DFT results

Within DFT-r2SCAN, an extra Ni atom in amorphous SiBCN with 8% H (charge +2, Fermi level at mid-gap, mean over cells' lowest sites) (remark: not checked against measurements; the glass is a bond-switching model; the guest binds to a flaw of the glass in some cells; an electronic state is unsure; the glass settled further in some cells) is found to have a solution energy (against bulk Ni) of 1.10 eV and a solution energy (against a free Ni atom) of -3.49 eV.
Ca on Au's site in Au (Fm-3m) was studied in PBEsol on r²SCAN geometries (remark: not checked against measurements), where its solution energy (against bulk Ca) equals -1.99 eV.
Titanium-site iridium in titanium silicide (TiSi2) (Cmcm) (Δμ_i ≤ 0 and vacancy E_f ≥ 0 as the only bounds on the rich limits, no limits from other compounds) was studied in RPBE on r²SCAN geometries (remark: not checked against measurements), where its solution energy (Ti-rich, Ir from bulk Ir) equals 2.01 eV and its solution energy (Si-rich, Ir from bulk Ir) equals 0.63 eV.
Within RPBE on r²SCAN geometries, nickel-site zirconium in intermetallic Ni2Al3 (P-3m1) (Δμ_i ≤ 0 and vacancy E_f ≥ 0 as the only bounds on the rich limits, no limits from other compounds) (remark: not checked against measurements) is found to have a solution energy (Ni-rich, Zr from bulk Zr) of 2.49 eV and a solution energy (Al-rich, Zr from bulk Zr) of 1.00 eV.
interstitial Li in amorphous NbN (relaxation started from the biggest holes in the network, averaged over sites) was studied in RPBE on r²SCAN geometries (remark: not checked against measurements; a learned potential made the glass), where its solution energy (against bulk Li) equals -0.56 eV.
Within optB86b-vdW on r²SCAN geometries, molybdenum-site hafnium in molybdenum carbide (Mo2C) (Pbcn) (Δμ_i ≤ 0 and vacancy E_f ≥ 0 as the only bounds on the rich limits, no limits from other compounds) (remark: not checked against measurements) is found to have a solution energy (Mo-rich, Hf from bulk Hf) of -1.00 eV and a solution energy (C-rich, Hf from bulk Hf) of -1.28 eV.
A niobium substitutional in Re (P63/mmc) was studied in DFT-r2SCAN (remark: not checked against measurements), where its solution energy (against bulk Nb) equals 0.67 eV.
Within DFT-r2SCAN, interstitial Pd in amorphous Ru50Ti50 (relaxation started from the biggest holes in the network, averaged over sites) (remark: not checked against measurements; a learned potential made the glass) is found to have a solution energy (against bulk Pd) of -0.19 eV and a solution energy at the easiest hop's saddle (against bulk Pd) of 1.01 eV.